compound	space group	system	method	remark	ΔE_f [eV]
NbPtCu₄	F-43m	neutral V_Pt, 24-atom simulation cell, with respect to the elemental phases	PET-OMAD-S (machine-learned potential)	-	3.7
Cd₅Zn₃Se₈	P3m1	neutral Znᵢ, 48-atom simulation cell, with respect to the elemental phases	r²SCAN	-	2.0
Zr₂Fe₃Rh	P6₃/mmc	neutral Zr_Fe, 36-atom simulation cell, with respect to the elemental phases	r²SCAN	doubtful	-3.8
Pb7S3Se4	C2/m	neutral Pb vacancy (next to 2 S and 4 Se), 28-atom cell, from the pure elements	r²SCAN	-	2.5
In₅GaP₄Sb₂	C222	neutral Sb_In (site 1 of 3), 24-atom simulation cell, with respect to the elemental phases	GGA-PBEsol	doubtful: it relaxed to a cell whose proportions differ from the given one's by over 8%	1.6
Ti₉VSi₆	P312	neutral Vac_Ti (site 2 of 4), 32-atom simulation cell, with respect to the elemental phases	r²SCAN+rVV10	-	2.8
dititanium nitride (Ti₂N)	P-3m1	neutral Tiᵢ, N-rich limit, 27-atom supercell	r²SCAN+rVV10	-	7.2
Y₂AgGe₂	P4/mbm	neutral Nᵢ, 30-atom simulation cell, with respect to the elemental phases	BEEF-vdW	doubtful: it includes the strain energy of another functional's geometry	-0.9
Ga₃AlP₃Sb	Pmm2	neutral Ga_Sb, 32-atom simulation cell, with respect to the elemental phases	GGA-PBEsol	doubtful	0.6
In7P3AsSb3	Cm	neutral P-on-In antisite (site 6 of 7), 42-atom cell, from the pure elements	TM	doubtful: it includes the strain energy of another functional's geometry	2.2
LaGaOSe₂	Pca2₁	neutral V_O, 40-atom simulation cell, with respect to the elemental phases	HSE	doubtful: it includes the strain energy of another functional's geometry	5.6
Hg3Zn2Se5	Cm	neutral Hg vacancy (site 2 of 3), 30-atom cell, from the pure elements	r²SCAN	doubtful	2.1